Computed values

Crystal	Symmetry	Case	Method	Formation enthalpy [eV]
V2ReMoS8	Pmm2	neutral H interstitial, 24-atom cell, from the pure elements	rVV10	0.13